Pca2_1-phase HfO2(111), polar axis c, with water at a chemical potential of -1.5 eV from a free molecule's energy at 0 K, lowest termination found, mean of both sides, with OH⁻ added on the polarization's positive face and H⁺ added on its negative one by r2SCAN+rVV10 (remark: this method missed its lab check) → surface energy 1.55 J/m²
(011) surface of non-polar orthorhombic (Pbcn) ZrO2, with water at a chemical potential of -1.0 eV from a free molecule's energy at 0 K, lowest termination found by r2SCAN+rVV10 (remark: this method missed its lab check; the Pbcn crystal isn't quite a minimum) → surface energy 1.11 J/m²